{"formula": "orthorhombic NbWCN", "sg": "Pmm2", "case": "-4.5% equibiaxial strain in (010)", "xc": "DFT (LDA)", "density of electronic states g(E) within roughly 0.2 eV on either side of the Fermi level [states/eV per atom]": 0.136}
{"formula": "TaMoC2", "sg": "P4/mmm", "xc": "LAK", "density of electronic states g(E) within roughly 0.2 eV on either side of the Fermi level [states/eV per atom]": 0.456, "average vF [10⁵ m/s]": 7.049}
{"formula": "hexagonal VNb2N3", "sg": "P-6m2", "xc": "DFT (LDA)", "density of electronic states g(E) within roughly 0.2 eV on either side of the Fermi level [states/eV per atom]": 0.152}
{"formula": "trigonal MnFe2", "sg": "P-3m1", "case": "+1.5% biaxial strain parallel to (10-10), zero out-of-plane strain", "xc": "DFT-PBEsol", "density of electronic states g(E) within roughly 0.2 eV on either side of the Fermi level [states/eV per atom]": 1.317, "average vF [10⁵ m/s]": 2.561, "spin polarization around the Fermi energy [%]": 56.31, "max. atomic spin moment ms [μB]": 2.108}
{"formula": "tetragonal RuNiAl2", "sg": "P4/mmm", "case": "uniaxial [100] strain of -1.5%", "xc": "WC", "density of electronic states g(E) within roughly 0.2 eV on either side of the Fermi level [states/eV per atom]": 0.361, "average vF [10⁵ m/s]": 5.232, "E(ε) − E(0) [meV atom⁻¹]": 1.923, "uniaxial stress (+ tensile, − compressive) [GPa]": -3.450}
{"formula": "cubic GdFe2", "sg": "F-43m", "xc": "DFT-PBEsol", "density of electronic states g(E) within roughly 0.2 eV on either side of the Fermi level [states/eV per atom]": 1.109, "spin polarization around the Fermi energy [%]": -13.31, "max. atomic spin moment ms [μB]": 6.995}
{"formula": "Nb6CN2", "sg": "P-3m1", "xc": "WC", "remark": "doubtful: the average over energy may be far from the value at the Fermi level itself, and can even change the other way", "density of electronic states g(E) within roughly 0.2 eV on either side of the Fermi level [states/eV per atom]": 0.432}
{"formula": "orthorhombic RuPdZn2", "sg": "Pmm2", "xc": "DFT-PBE", "density of electronic states g(E) within roughly 0.2 eV on either side of the Fermi level [states/eV per atom]": 0.705, "average vF [10⁵ m/s]": 3.686}
{"formula": "tetragonal CdHgO2", "sg": "P4/mmm", "case": "+2.4% equibiaxial strain in (001)", "xc": "DFT-r2SCAN", "density of electronic states g(E) within roughly 0.2 eV on either side of the Fermi level [states/eV per atom]": 0.127}
{"formula": "α-calcium metal", "case": "pressurized to 2 GPa", "xc": "vdW-DF-cx", "density of electronic states g(E) within roughly 0.2 eV on either side of the Fermi level [states/eV per atom]": 1.144}
{"formula": "α-zirconium monosilicide", "case": "+3% biaxial strain parallel to (001), zero out-of-plane strain", "xc": "DFT-r2SCAN", "density of electronic states g(E) within roughly 0.2 eV on either side of the Fermi level [states/eV per atom]": 0.250, "E(ε) − E(0) [meV atom⁻¹]": 32.53, "half-trace of the in-plane stress tensor (compression negative) [GPa]": 9.151}
{"formula": "L21 Cu2NiSn", "xc": "DFT-PBEsol", "density of electronic states g(E) within roughly 0.2 eV on either side of the Fermi level [states/eV per atom]": 0.422, "average vF [10⁵ m/s]": 7.552}